| compound | space group | case | theory | result |
|---|---|---|---|---|
| rhombohedral BiScTe3 | R3m | - | r2SCAN+rVV10 | lattice thermal conductivity in its best direction at 300 K by the Boltzmann equation in r2SCAN 3.03 W/(m K) |
| monoclinic ordered CaTa0.5Nb0.5N2 | P2/m | - | r²SCAN | volume 12.1 Å³/atom |
| monoclinic SrMo2O7(110) slab | C2/c | - | r²SCAN | ionization potential 8.04 eV |
| Ti2N2F | I4/mmm | - | r²SCAN | formation energy -2.33 eV/atom |
| trigonal V2CH2 | P-3m1 | - | phonons alone in r2SCAN, at 300 K | mean free path of electrons at 300 K in r2SCAN 5.5 nm |
| monoclinic CdAu2SnS4 | C2/m | temperature: 300 | HSE06 | lattice thermal conductivity in its best direction at 300 K by the Boltzmann equation in HSE06 5.73 W/(m K); mean lattice thermal conductivity with one isotope of each element at 300 K by the Boltzmann equation in HSE06 3.74 W/(m K); share of the heat-carrying phonons' scattering that is by four-phonon collisions at 300 K by the Boltzmann equation in HSE06 18.6 %; free path beyond which half of the heat is carried at 300 K by the Boltzmann equation in HSE06 85.0 nm; lattice thermal conductivity along a at 300 K by the Boltzmann equation in HSE06 5.68 W/(m K); lattice thermal conductivity along b at 300 K by the Boltzmann equation in HSE06 3.09 W/(m K) |
| orthorhombic YWO4 | Cmmm | - | r2SCAN+U | density 7.13 g/cm³; energy above competing phases 74 meV/atom |
| tetragonal HgIn2Se4 | P-42m | - | r2SCAN+rVV10 | formation energy -0.57 eV/atom |